Calculations on a missing tungsten atom in hexagonal W$_7$MoSe$_{16}$ (P$\bar{6}$m2, #187) (site at 0 0 0, multiplicity 1, Wyckoff letter a) with r²SCAN+rVV10 with HSE06 band edges yield a zero-phonon energy for hole capture at a centre of charge -2 of 0.97 eV, a relaxation energy for hole capture in charge state -2 of 0.07 eV, a PL band maximum ħω_max for radiative capture of a VBM hole in charge state -2 of 0.91 eV and an emission linewidth at 300 K for hole capture by the -2 charge state of 0.14 eV.